First-principles data

PBE+D3 gives a (010)-oriented surface of SnGe<sub>2</sub> (Imm2, orthorhombic) (19.3 Å film, hydrogen-capped) (remark: doubtful) an electronic DOS in a window of about ±0.2 eV centered on the Fermi energy of 0.018 states/eV per atom. PBE predicts that a (001)-oriented film of indium (about 11 Å thick, with Ag for the outermost In) has an electronic DOS in a window of about ±0.2 eV centered on the Fermi energy of 0.460 states/eV per atom.